Simulation summary

Calculations on C15 LaRu2 [Fd-3m] with LAK yield a spin moment per La atom of 0.26 μB and a spin moment per Ru atom of 1.39 μB.